Computed values

Compound & Symmetry & Case & Theory & Result \\
\hline
Mo7Cu & I4/mmm & - & r2SCAN & density 9.960 g/cc; mean NN distance 2.688 Å; lattice parameter along the a axis 4.443 Å; c 12.42 Å; mean distance between the molybdenum site and the 8 closest atoms 2.708 Å \\
NiCuAl$_{4}$ & C2/m, #12 & - & r2SCAN & density 4.679 g/cc; mean NN distance 2.597 Å; lattice parameter along the a axis 8.499 Å; cell parameter along the b axis 3.628 Å; c 5.611 Å; ∠(a, c) of the conventional cell 109.2 ° \\
Na$_{2}$CdGeO$_{4}$ & I$\bar{4}$, #82 & - & PBEsol & density 4.191 g/cc; mean NN distance 1.961 Å; lattice parameter along the a axis 5.141 Å; c 8.845 Å; mean distance between the sodium site and the 4 closest atoms 2.316 Å \\
Y$_{2}$AlCo$_{3}$ & R$\bar{3}$m, #166 & - & PBEsol & density 6.878 g/cc; mean NN distance 2.576 Å; lattice parameter along the a axis 5.251 Å; c 11.57 Å; mean distance between the aluminum site and the 6 closest atoms 2.453 Å \\
AgPbI3 & Cmcm & - & r2SCAN & density 6.264 g/cc; mean NN distance 3.116 Å; lattice parameter along the a axis 4.325 Å; cell parameter along the b axis 14.49 Å; c 11.77 Å; mean distance between the silver site and the 8 closest atoms 3.432 Å \\
Au$_{3}$BiTe$_{4}$ & I4/mmm, #139 & - & r2SCAN & density 10.33 g/cc; mean NN distance 2.890 Å; lattice parameter along the a axis 5.987 Å; c 11.75 Å; mean distance between the gold site and the 6 closest atoms 2.961 Å \\
Na$_{2}$LiFeH$_{6}$ & Fm$\bar{3}$m, #225 & - & PBEsol & density 2.174 g/cc; mean NN distance 1.805 Å; lattice parameter along the a axis 7.052 Å; mean distance between the iron site and the 6 closest atoms 1.588 Å \\
Li2CdSiSe4 & Pmn21 & - & r2SCAN & density 4.059 g/cc; mean NN distance 2.381 Å; lattice parameter along the a axis 8.042 Å; cell parameter along the b axis 7.147 Å; c 6.695 Å; mean distance between the lithium site and the 4 closest atoms 2.538 Å \\
RuPt$_{8}$ & I4/mmm, #139 & - & PBEsol & density 20.68 g/cc; mean NN distance 2.729 Å; lattice parameter along the a axis 8.289 Å; c 3.885 Å; mean distance between the platinum site and the 12 closest atoms 2.761 Å \\
TaTiPtAl$_{3}$ & P$\bar{3}$m1, #164 & P$\bar{3}$m1 ordered phase, 25% dissimilar pairs & r2SCAN & density 9.049 g/cc; mean NN distance 2.634 Å \\
Mg2LaAu2Ga2 & R-3m & - & r2SCAN & density 8.009 g/cc; mean NN distance 2.742 Å; lattice parameter along the a axis 4.422 Å; c 26.48 Å; mean distance between the lanthanum site and the 14 closest atoms 3.411 Å \\
Al$_{2}$NbB$_{4}$ & Immm, #71 & - & r2SCAN & density 4.707 g/cc; mean NN distance 2.000 Å; lattice parameter along the a axis 3.053 Å; cell parameter along the b axis 3.450 Å; c 12.73 Å; mean distance between the aluminum site and the 7 closest atoms 2.307 Å \\
Mn$_{5}$Co$_{6}$Cd & Cmmm, #65 & - & PBEsol & density 8.895 g/cc; mean NN distance 2.398 Å; lattice parameter along the a axis 4.000 Å; cell parameter along the b axis 12.01 Å; c 5.754 Å; mean distance between the cadmium site and the 8 closest atoms 2.564 Å \\
ordered AgCNSe$_{0.5}$S$_{0.5}$ & Pm, #6 & - & PBEsol & density 3.414 g/cc; mean NN distance 1.557 Å; lattice parameter along the a axis 6.302 Å; cell parameter along the b axis 4.281 Å; c 7.421 Å; ∠(a, c) of the conventional cell 113.1 ° \\
Ta$_{3}$Sn & Pm$\bar{3}$n, #223 & (110) biaxial strain, ε = +1% & r2SCAN & density 14.67 g/cc; mean NN distance 2.724 Å; shortest bond length from Sn to its first coordination sphere 2.961 Å; maximum first-shell bond length around tin 2.981 Å; strain component in the direction normal to (110) -1.303 % \\
Be$_{2}$Mg$_{5}$S$_{4}$Se$_{3}$ & R3m, #160 & - & r2SCAN & density 2.771 g/cc; mean NN distance 2.339 Å; lattice parameter along the a axis 3.920 Å; c 68.17 Å; mean distance between the beryllium site and the 4 closest atoms 2.289 Å \\